DFT results

- Cd4ZnSe2Te3 (#44): r2SCAN meta-GGA calculated band gap 1.0 eV
- Pt2Cu3 (#12), Zn(Pt), 1 out of 12: HSE06 hybrid DFT density of states within about 0.4 eV of the Fermi level 0.313 states/eV per atom
- InSiTe3 (#162), Fe(In), 1 out of 6: mBEEF (remark: doubtful: it includes the strain energy of another functional's geometry) substitution energy 1.3 eV
- MgInAl (#107), Mg(Al)⁰, simulation box of 27 atoms: DFT-LDA density of states within about 0.4 eV of the Fermi level 0.426 states/eV per atom
- Cd2OS (Pnma): DD-RSH-CAM calculated widest gap near the Fermi level 1.496 eV, calculated gap between filled and empty levels 1.496 eV
- BaPt2Zn4, (100) film, about 8 Å thick (on the ordered crystal's own axes), with Mg for the outermost Zn: HSE06 hybrid DFT density of states within about 0.2 eV of the Fermi level 0.333 states/eV per atom
- BeZnSn2As4 (#121), (1 0 0) facet, t_film = 14.4 Å: HSEsol calculated band gap 0.3 eV
- SrIr2Si2, (100) film, about 8 Å thick (on the ordered crystal's own axes): r2SCAN meta-GGA density of states within about 0.2 eV of the Fermi level 0.530 states/eV per atom
- Ti3Cu2In3 (#189): r2SCAN meta-GGA density of states within about 0.4 eV of the Fermi level 0.632 states/eV per atom, spin polarisation near the Fermi level -27.47 %, largest spin moment on one atom 0.283 μB
- AuCu5Zn2 (#55), Ni(Au), 1 out of 4: r2SCAN meta-GGA density of states within about 0.4 eV of the Fermi level 0.291 states/eV per atom
- PtPdTe2Se2 (#14): rSCAN (remark: doubtful: it includes the strain energy of another functional's geometry) energy of formation -0.2 eV/atom
- ordered Sn0.25Ge0.75 (#187), P(Ge) (site 4 of 6), 1 out of 36: vdW-DF3-opt1 (remark: doubtful: it includes the strain energy of another functional's geometry) substitution energy 0.1 eV
- Mg2Cd2Zn3O7 (#160), V(Cd)⁰ (site 2 of 2), pure-element reservoirs, 42-atom supercell: r²SCAN+rVV10 defect formation energy 5.1 eV
- CoNi3Si8 (#69), Co(Si)⁰, pure-element reservoirs, 24-atom supercell: DFT-LDA (remark: doubtful: it includes the strain energy of another functional's geometry) defect formation energy 0.9 eV
- BaLaF5 (C2/c), neutral Cu interstitial, 28-atom cell: HSE06 hybrid DFT largest shift of a host atom 0.639 Å
- yttrium(III) telluride (Y2Te3) (#70), Sc(Y) (site 1 of 2), 1 out of 16: evGW0@PBEsol calculated widest gap near the Fermi level 1.308 eV, calculated gap between filled and empty levels 1.308 eV
- Y2PdGa2 (#12), (0 1 0) facet, t_film = 4.3 Å: BEEF-vdW (remark: doubtful: it includes the strain energy of another functional's geometry) surface energy 1.3 J/m2
- LuYO4 (#8), (0 1 0) facet, t_film = 3.6 Å: HSE06 hybrid DFT electron affinity 1.6 eV
- Ga2Al3P5 (C2), Cd substituting for Al (site 2 of 2), 1 in 9: r2SCAN meta-GGA substitution energy 2.3 eV
- MgSc2O (R3m), (11-20) surface, 4.8 Å film: MACE-MPA-0 (machine-learned potential) surface energy 1.1 J/m2
- stannite Cu2HgGeS4, Mo(Hg), 1 out of 4: DFT (PBEsol) substitution energy 1.0 eV
- Sc2SiSe (#166), (11-20) facet, t_film = 11.3 Å: DFT-LDA work function 4.1 eV
- MgCdZn6O8 (#6), Cd(i)⁰, simulation box of 32 atoms: r2SCAN meta-GGA largest shift of a host atom 0.994 Å
- Zr4GeP2 (P21/m), neutral P vacancy, 28-atom cell, from the pure elements: MS-PBEl (remark: doubtful: it includes the strain energy of another functional's geometry) defect formation energy 3.5 eV
- ScTiGe4 (Amm2): HSE06 hybrid DFT (remark: doubtful: it includes the strain energy of another functional's geometry) energy of formation -0.5 eV/atom
- TaAsSe (#71): DFT-LDA density of states within about 0.4 eV of the Fermi level 0.532 states/eV per atom
- HfWSi2C4 (#156): PET-MAD-S 1.6 (machine-learned potential) lowest optical phonon at the zone centre (negative if imaginary) 77.68 cm⁻¹
- InGa2Al3As6 (#146), Se(As) (site 2 of 4), 1 out of 24: HSE06 hybrid DFT (remark: doubtful: it includes the strain energy of another functional's geometry) substitution energy 0.7 eV
- AgCdHgBSe4 (#82): r2SCAN meta-GGA elastic Debye temperature 198.8 K
- Al5InAs6 (P31m): DFT (PBEsol) volume 24 Å³/atom
- SrCa3Rh (R-3m), Zr substituting for Ca, 1 in 21: r²SCAN+D3(BJ)-ATM (remark: doubtful: it includes the strain energy of another functional's geometry) substitution energy 0.5 eV
- Mg3Sn5O8 (#35), two-dimensional (2D) nanosheet, 1 monolayer: r²SCAN+rVV10 (remark: doubtful: it includes the strain energy of another functional's geometry) energy of formation -1.8 eV/atom